H scission step SiHOC(CF$_{3}$)(CHC(CF$_{3}$)(O))* → SiOC(CF$_{3}$)(CHC(CF$_{3}$)(O))* + H* on the (111) facet of Rh by harmonic transition-state theory on RPBE//rev-vdW-DF2 → log10 of the forward rate constant in s⁻¹ (200 °C) 12.2, log10 of the forward rate constant in s⁻¹ (300 °C) 12.4, log10 of the forward rate constant in s⁻¹ (400 °C) 12.5, log10 of the backward rate constant in s⁻¹ (300 °C, per site at unit coverages) 10.8
Langmuir–Hinshelwood step N(CH$_{3}$)$_{2}$* + N$_{2}$H$_{4}$* → HN(CH$_{3}$)$_{2}$* + NH$_{2}$NH* on W(110) by harmonic transition-state theory on rev-vdW-DF2 (remark: this method missed its lab check on barriers) → log10 of the forward rate constant in s⁻¹ (200 °C, per site at unit coverages) 7.9, log10 of the forward rate constant in s⁻¹ (300 °C, per site at unit coverages) 8.7, log10 of the forward rate constant in s⁻¹ (400 °C, per site at unit coverages) 9.3, log10 of the backward rate constant in s⁻¹ (300 °C, per site at unit coverages) 4.0
CH$_{3}$C(CH)CH$_{2}$* → CH$_{3}$C(CH)CH* + H* on Al/Ni-terminated NiAl(110) by harmonic transition-state theory on rev-vdW-DF2 (remark: this method missed its lab check on barriers) → log10 of the forward rate constant in s⁻¹ (200 °C) 7.7, log10 of the forward rate constant in s⁻¹ (300 °C) 8.7, log10 of the forward rate constant in s⁻¹ (400 °C) 9.5, log10 of the backward rate constant in s⁻¹ (300 °C, per site at unit coverages) 7.8
CH$_{2}$CH* → CH$_{2}$C* + H* on Al/Rh-terminated RhAl(110) by harmonic transition-state theory on RPBE//rev-vdW-DF2 → log10 of the forward rate constant in s⁻¹ (200 °C) 7.6, log10 of the forward rate constant in s⁻¹ (300 °C) 8.6, log10 of the forward rate constant in s⁻¹ (400 °C) 9.3, log10 of the backward rate constant in s⁻¹ (300 °C, per site at unit coverages) 9.6
reaction (EtCp)* → cyclo[C(CHCH3)CHCHCHCH]* + H* on Al/Ir-terminated IrAl(110) by harmonic transition-state theory on RPBE//rev-vdW-DF2 → log10 of the forward rate constant in s⁻¹ (200 °C) 9.8, log10 of the forward rate constant in s⁻¹ (300 °C) 10.3, log10 of the forward rate constant in s⁻¹ (400 °C) 10.6, log10 of the backward rate constant in s⁻¹ (300 °C, per site at unit coverages) 6.7
CHC(O)CF$_{2}$O* → CHC(O)CFO* + F* on Cu(111) by harmonic transition-state theory on RPBE//rev-vdW-DF2 → log10 of the forward rate constant in s⁻¹ (200 °C) 10.8, log10 of the forward rate constant in s⁻¹ (300 °C) 11.2, log10 of the forward rate constant in s⁻¹ (400 °C) 11.4, log10 of the backward rate constant in s⁻¹ (300 °C, per site at unit coverages) 1.4
the reaction SiH3N(CH3)2* → N(CH3)2* + SiH3* on Si-terminated IrSi(011) (axes b < a < c) precovered with 3.8 PF3 per nm², 1.57 nm² cell by harmonic transition-state theory on optB88-vdW//rev-vdW-DF2 (remark: the same calculation in rev-vdW-DF2 missed its lab check on clean surfaces' barriers; only an estimate, as no saddle converged; may be too fast, as any rise to the separated fragments isn't counted) → log10 of the forward rate constant in s⁻¹ (200 °C) -2.0, log10 of the forward rate constant in s⁻¹ (300 °C) 0.7, log10 of the forward rate constant in s⁻¹ (400 °C) 2.6, log10 of the reaction probability per collision from the gas (300 °C, if the layer doesn't block it) -11.5
reaction Ru(acac)(CO)* → Ru(acac)* + CO* on Ru(0001), acac: acetylacetonate by harmonic transition-state theory on RPBE//rev-vdW-DF2 → log10 of the forward rate constant in s⁻¹ (200 °C) 3.5, log10 of the forward rate constant in s⁻¹ (300 °C) 5.0, log10 of the forward rate constant in s⁻¹ (400 °C) 6.0, log10 of the backward rate constant in s⁻¹ (300 °C, per site at unit coverages) 4.1
surface reaction SiH$_{3}$N(C(CH$_{3}$)(NCH(CH$_{3}$)$_{2}$))(CH(CH$_{3}$)$_{2}$)(ads) → iPr-AMD(ads) + SiH$_{3}$(ads) on δ-Ni$_{2}$Si(100) with Ni termination (lattice parameters b < a < c), iPr-amd: N,N'-diisopropylacetamidinate by harmonic transition-state theory on optB88-vdW//rev-vdW-DF2 (remark: the same calculation in rev-vdW-DF2 missed its lab check on barriers; it probably has a faster way to split) → log10 of the forward rate constant in s⁻¹ (200 °C) 1.0, log10 of the forward rate constant in s⁻¹ (300 °C) 3.0, log10 of the forward rate constant in s⁻¹ (400 °C) 4.4, log10 of the backward rate constant in s⁻¹ (300 °C, per site at unit coverages) -1.4, log10 of the reaction probability per collision from the gas (300 °C) 0.0
the reaction HCOOH* → HCOO* + H* on Mo(110) precovered with 1.7 PhEt per nm², 1.75 nm² cell, PhEt: ethylbenzene by harmonic transition-state theory on RPBE//rev-vdW-DF2 (remark: the search may have missed a lower arrangement of the layer) → log10 of the forward rate constant in s⁻¹ (200 °C) 7.9, log10 of the forward rate constant in s⁻¹ (300 °C) 8.9, log10 of the forward rate constant in s⁻¹ (400 °C) 9.5, log10 of the backward rate constant in s⁻¹ (300 °C, per site at unit coverages) -2.3
reaction Ti(N(CH3)2)N* + H* → TiN* + HN(CH3)2* on N/Ti-terminated TiN(100) by harmonic transition-state theory on optB88-vdW//rev-vdW-DF2 (remark: the same calculation in rev-vdW-DF2 missed its lab check on barriers; the saddle is only one stage's, and another may be higher; DFT didn't follow the whole path) → log10 of the forward rate constant in s⁻¹ (200 °C, per site at unit coverages) -0.8, log10 of the forward rate constant in s⁻¹ (300 °C, per site at unit coverages) 1.6, log10 of the forward rate constant in s⁻¹ (400 °C, per site at unit coverages) 3.4, log10 of the backward rate constant in s⁻¹ (300 °C, per site at unit coverages) 9.0
dissociation step acacH(ad) → acac(ad) + H(ad) on the Ir(211) facet, Hacac: acetylacetone (enol), acac: acetylacetonate by harmonic transition-state theory on optB88-vdW//rev-vdW-DF2 (remark: the same calculation in rev-vdW-DF2 missed its lab check on barriers) → log10 of the forward rate constant in s⁻¹ (200 °C) 7.1, log10 of the forward rate constant in s⁻¹ (300 °C) 8.1, log10 of the forward rate constant in s⁻¹ (400 °C) 8.9, log10 of the backward rate constant in s⁻¹ (300 °C, per site at unit coverages) 1.6, log10 of the reaction probability per collision from the gas (300 °C) 0.0
surface reaction CH$_{3}$N(CH$_{2}$)CHCN(CH$_{3}$)CH$_{3}$* + O* ⟶ CH$_{3}$N(CH)CHCN(CH$_{3}$)CH$_{3}$* + OH* on the Co(0001) slab by harmonic transition-state theory on rev-vdW-DF2 (remark: this method missed its lab check on barriers) → log10 of the forward rate constant in s⁻¹ (200 °C, per site at unit coverages) 0.8, log10 of the forward rate constant in s⁻¹ (300 °C, per site at unit coverages) 2.9, log10 of the forward rate constant in s⁻¹ (400 °C, per site at unit coverages) 4.4, log10 of the backward rate constant in s⁻¹ (300 °C, per site at unit coverages) 4.4
loss of one H atom from adsorbed CNH to the surface, forming CN* and H*, on Al-terminated Al$_{3}$Ta(110) by harmonic transition-state theory on rev-vdW-DF2 (remark: this method missed its lab check on barriers) → log10 of the forward rate constant in s⁻¹ (200 °C) 3.6, log10 of the forward rate constant in s⁻¹ (300 °C) 5.3, log10 of the forward rate constant in s⁻¹ (400 °C) 6.5, log10 of the backward rate constant in s⁻¹ (300 °C, per site at unit coverages) 4.7
surface reaction Al(CH$_{3}$)$_{2}$BrCl* → Al(CH$_{3}$)$_{2}$Cl* + Br* on the Al-terminated γ-TiAl(110) surface by harmonic transition-state theory on RPBE//rev-vdW-DF2 → log10 of the forward rate constant in s⁻¹ (200 °C) 6.0, log10 of the forward rate constant in s⁻¹ (300 °C) 7.2, log10 of the forward rate constant in s⁻¹ (400 °C) 8.0, log10 of the backward rate constant in s⁻¹ (300 °C, per site at unit coverages) 8.6
reaction (Cp)* → CHCHCHCHCH* on Si-terminated MnP-type RhSi(011) (axes b < a < c) by harmonic transition-state theory on r2SCAN+rVV10//rev-vdW-DF2 (remark: the same calculation in rev-vdW-DF2 missed its lab check on barriers) → log10 of the forward rate constant in s⁻¹ (200 °C) -6.7, log10 of the forward rate constant in s⁻¹ (300 °C) -3.3, log10 of the forward rate constant in s⁻¹ (400 °C) -0.9, log10 of the backward rate constant in s⁻¹ (300 °C) 0.5
*Nb(CH$_{3}$)$_{3}$ → *Nb(CH$_{3}$)$_{2}$ + *CH$_{3}$ on the Si-terminated (10$\bar{1}$2) facet of NbSi$_{2}$ by harmonic transition-state theory on RPBE//rev-vdW-DF2 (remark: the surface itself rearranges; an earlier saddle may be higher; only an estimate, as no saddle converged) → log10 of the forward rate constant in s⁻¹ (200 °C) 11.7, log10 of the forward rate constant in s⁻¹ (300 °C) 12.0, log10 of the forward rate constant in s⁻¹ (400 °C) 12.2
reaction AlH3(N(CH3)3)* → AlH2(N(CH3)3)* + H* on Al-terminated RuAl(100) precovered with 22.3 Ru per nm², 1.07 nm² cell by harmonic transition-state theory on r2SCAN+rVV10//rev-vdW-DF2 (remark: the same calculation in rev-vdW-DF2 missed its lab check on clean surfaces' barriers; a bond is so stretched that an adsorbate may be little more than its pieces; the program warned about an electronic state; a pose with a barely broken bond is lower; an adsorbed state may be short-lived; it may split as it lands; may include the slab's own magnetism; the layer is metastable; may be too fast, as any rise to the separated fragments isn't counted) → log10 of the forward rate constant in s⁻¹ (200 °C) 8.5, log10 of the forward rate constant in s⁻¹ (300 °C) 9.3, log10 of the forward rate constant in s⁻¹ (400 °C) 9.9
the reaction Al(C2H5)2(Cp)* → Al(C2H5)2* + (Cp)* on Al/Sc-terminated Al3Sc(111) by harmonic transition-state theory on RPBE//rev-vdW-DF2 (remark: the reactant is unbound in this method, so this means little) → log10 of the forward rate constant in s⁻¹ (200 °C) 13.0, log10 of the forward rate constant in s⁻¹ (300 °C) 13.1, log10 of the forward rate constant in s⁻¹ (400 °C) 13.1
loss of one Cl atom from adsorbed AlClI to the surface, forming AlI* and Cl*, on Al-terminated Al$_{3}$Ti(110) by harmonic transition-state theory on optB88-vdW//rev-vdW-DF2 (remark: the same calculation in rev-vdW-DF2 missed its lab check on barriers) → log10 of the forward rate constant in s⁻¹ (200 °C) 8.4, log10 of the forward rate constant in s⁻¹ (300 °C) 9.1, log10 of the forward rate constant in s⁻¹ (400 °C) 9.7, log10 of the backward rate constant in s⁻¹ (300 °C, per site at unit coverages) 12.3
the reaction SiF2I2* → SiFI2* + F* on Si-terminated tetragonal WSi2(112) by harmonic transition-state theory on r2SCAN+rVV10//rev-vdW-DF2 (remark: the same calculation in rev-vdW-DF2 missed its lab check on barriers; a lower path, on which other bonds change too, may exist) → log10 of the forward rate constant in s⁻¹ (200 °C) 3.7, log10 of the forward rate constant in s⁻¹ (300 °C) 5.3, log10 of the forward rate constant in s⁻¹ (400 °C) 6.5, log10 of the reaction probability per collision from the gas (300 °C) -7.2
the reaction SiFN(CH3)2* → SiN(CH3)2* + F* on Si-terminated hexagonal MoSi2(10-11) by harmonic transition-state theory on optB88-vdW//rev-vdW-DF2 (remark: the same calculation in rev-vdW-DF2 missed its lab check on barriers) → log10 of the forward rate constant in s⁻¹ (200 °C) 5.5, log10 of the forward rate constant in s⁻¹ (300 °C) 7.0, log10 of the forward rate constant in s⁻¹ (400 °C) 8.1, log10 of the backward rate constant in s⁻¹ (300 °C, per site at unit coverages) 6.4
surface reaction CHC* + O* ⟶ C2* + OH* on the Ni(111) slab by harmonic transition-state theory on rev-vdW-DF2 (remark: this method missed its lab check on barriers) → log10 of the forward rate constant in s⁻¹ (200 °C, per site at unit coverages) -2.4, log10 of the forward rate constant in s⁻¹ (300 °C, per site at unit coverages) 0.4, log10 of the forward rate constant in s⁻¹ (400 °C, per site at unit coverages) 2.3, log10 of the backward rate constant in s⁻¹ (300 °C, per site at unit coverages) 6.5
SiH$_{2}$F$_{2}$* → SiHF$_{2}$* + H* on Co/Si-terminated CoSi(100) by harmonic transition-state theory on r2SCAN+rVV10//rev-vdW-DF2 (remark: the same calculation in rev-vdW-DF2 missed its lab check on barriers; it probably has a faster way to split; the slab's lower magnetic state isn't used) → log10 of the forward rate constant in s⁻¹ (200 °C) 11.1, log10 of the forward rate constant in s⁻¹ (300 °C) 11.5, log10 of the forward rate constant in s⁻¹ (400 °C) 11.7, log10 of the backward rate constant in s⁻¹ (300 °C, per site at unit coverages) 8.8, log10 of the reaction probability per collision from the gas (300 °C) 0.0
the reaction C2H5* → C2H4* + H* on Si-terminated C49-TiSi2(021) (axes a < c < b) by harmonic transition-state theory on optB88-vdW//rev-vdW-DF2 (remark: the same calculation in rev-vdW-DF2 missed its lab check on barriers) → log10 of the forward rate constant in s⁻¹ (200 °C) -3.3, log10 of the forward rate constant in s⁻¹ (300 °C) -0.5, log10 of the forward rate constant in s⁻¹ (400 °C) 1.4, log10 of the backward rate constant in s⁻¹ (300 °C, per site at unit coverages) 2.5
loss of one N atom from adsorbed HCN to the surface, forming CH* and N*, on Si-terminated Mo$_{5}$Si$_{3}$(110) by harmonic transition-state theory on rev-vdW-DF2 (remark: this method missed its lab check on barriers) → log10 of the forward rate constant in s⁻¹ (200 °C) 4.6, log10 of the forward rate constant in s⁻¹ (300 °C) 6.0, log10 of the forward rate constant in s⁻¹ (400 °C) 7.1, log10 of the backward rate constant in s⁻¹ (300 °C, per site at unit coverages) -0.5, log10 of the reaction probability per collision from the gas (300 °C) 0.0
the reaction CCCC(CF)O* → CCCC(C)O* + F* on Al-terminated θ-CuAl2(001) by harmonic transition-state theory on optB88-vdW//rev-vdW-DF2 (remark: the same calculation in rev-vdW-DF2 missed its lab check on barriers; the surface itself rearranges) → log10 of the forward rate constant in s⁻¹ (200 °C) 13.0, log10 of the forward rate constant in s⁻¹ (300 °C) 13.1, log10 of the forward rate constant in s⁻¹ (400 °C) 13.1, log10 of the backward rate constant in s⁻¹ (300 °C, per site at unit coverages) -6.7
breakup of surface-bound SiHOC(CH$_{3}$)(CHC(CH$_{3}$)(O)) into surface-bound acac and SiH fragments on the PtSi(011) slab terminated by silicon (bulk cell edges b < a < c), acac: acetylacetonate by harmonic transition-state theory on RPBE//rev-vdW-DF2 (remark: a much lower path may exist) → log10 of the forward rate constant in s⁻¹ (200 °C) 0.1, log10 of the forward rate constant in s⁻¹ (300 °C) 2.7, log10 of the forward rate constant in s⁻¹ (400 °C) 4.5, log10 of the backward rate constant in s⁻¹ (300 °C, per site at unit coverages) 3.4
CHC(CH)N(ads) → CHCCH(ads) + N(ads) on CoSi$_{2}$(111) (Si termination, Si precoverage 16.1 nm⁻²), 1.12 nm² cell by harmonic transition-state theory on r2SCAN+rVV10//rev-vdW-DF2 (remark: the same calculation in rev-vdW-DF2 missed its lab check on clean surfaces' barriers) → log10 of the forward rate constant in s⁻¹ (200 °C) 2.9, log10 of the forward rate constant in s⁻¹ (300 °C) 4.8, log10 of the forward rate constant in s⁻¹ (400 °C) 6.1
dissociation of adsorbed Ta(CH$_{3}$)$_{3}$Cl to adsorbed Ta(CH$_{3}$)$_{2}$Cl and CH$_{3}$ on N-terminated ε-TaN(10$\bar{1}$1) by harmonic transition-state theory on r2SCAN+rVV10//rev-vdW-DF2 (remark: the same calculation in rev-vdW-DF2 missed its lab check on barriers) → log10 of the forward rate constant in s⁻¹ (200 °C) 7.7, log10 of the forward rate constant in s⁻¹ (300 °C) 8.6, log10 of the forward rate constant in s⁻¹ (400 °C) 9.2, log10 of the backward rate constant in s⁻¹ (300 °C, per site at unit coverages) 3.4
CH$_{4}$* → CH$_{3}$* + H* on Ni/Si-terminated NiSi(111) by harmonic transition-state theory on optB88-vdW//rev-vdW-DF2 (remark: the same calculation in rev-vdW-DF2 missed its lab check on barriers) → log10 of the forward rate constant in s⁻¹ (200 °C) -2.4, log10 of the forward rate constant in s⁻¹ (300 °C) -0.2, log10 of the forward rate constant in s⁻¹ (400 °C) 1.3, log10 of the backward rate constant in s⁻¹ (300 °C, per site at unit coverages) -6.1, log10 of the reaction probability per collision from the gas (300 °C) -11.1